Simulation summary

Formula; Space group; Case; Theory; Remark; Result
trigonal Au3Bi5Sb; P31m; neutral interstitial boron, 27-atom supercell; HISS; -; density of states within about 0.4 eV of the Fermi level 0.387 states/eV per atom
monoclinic ordered In2.5Ga0.5N2As; Cm; neutral interstitial lithium, 24 atoms per supercell, pure elements as reference; PBEsol; doubtful: it relaxed to a cell whose proportions differ from the given one's by over 8%; defect formation energy -0.09 eV